Simulation summary

Compound  Space group  Functional  Bulk modulus [GPa]  observed
ZnHg2TeSSe  P21  DFT (r2SCAN)  53  -
MgZn2WN4  I-42m  DFT (PBEsol)  150  -
Co4CdInGe4  C2/m  DFT (PBEsol)  134  -
B2 CsI  -  DFT (r2SCAN)  12  bulk modulus 11.89 GPa (CsCl structure, ultrasonic)